Calculated properties

[MS-PBEl] tetragonal Rb2Li2SeTe in #99: CBM effective mass = 0.29 mₑ
[PBEsol] cubic BaSrPb in #216 (remark: without LO-TO splitting): top zone-centre optical mode = 92 cm^-1
[PBEsol] orthorhombic BeSnPAs in #24: directionally averaged hole effective mass (harmonic mean) = 0.179 mₑ, polycrystalline shear modulus in the Voigt-Reuss-Hill approximation = 46.56 GPa, polycrystalline Young's modulus (Hill) = 115.0 GPa, polycrystalline Poisson's ratio ν (Hill average) = 0.235, speed of sound (longitudinal, polycrystalline) = 5.360 km/s
[r2SCAN-L] orthorhombic MgCdZn2O4 in #25 (remark: doubtful: it includes the strain energy of another functional's geometry): ΔHf = -1.76 eV atom⁻¹
[PBEsol] orthorhombic MgCdZn4Se6 in #25 (remark: doubtful): mean high-frequency relative permittivity = 6.995, orientation-averaged phonon thermal conductivity at 300 K = 7.070 W/m-K, Tr(κL)/3 at 300 K with zero isotopic mass variance = 7.289 W/m-K, zero-frequency electronic refractive index (directional average) = 2.645
[HSE06] rhombohedral GeSb2S2Te2 in #160: computed direct band gap = 0.151 eV
[PET-OMat-S (machine-learned potential)] cubic TiWNiAl in #216: minimum optical phonon frequency ω_min at the Γ point (imaginary modes negative) = 159.9 cm^-1
[MACE-MPA-0 (machine-learned potential)] orthorhombic V6Mo3Al2Zn in #71: mean atomic volume = 14.1 Å3/atom